DFT-PBEsol run on GeSiO2S2 (#5) finished: cell parameter a = 7.666 Å, cell parameter along the b axis = 7.957 Å, c = 7.350 Å, calculated density = 2.916 g cm⁻³, nearest-neighbor distance averaged over all atoms = 1.856 Å, β (conventional cell) = 90.53 °